DFT results

[HISS] 4H-SiC [P63mc, No. 186], Si vacancy neighboring P replacing Si (V_Si–P_Si), on the hexagonal site of Si and the quasi-cubic site of Si, net spin 2 μB at charge -1 and 1 μB at charge -2 (remark: such values missed their lab check): emission width at 0 K (electron capture at charge -1) = 0.43 eV, emission width at 0 K (hole capture at charge -2) = 0.41 eV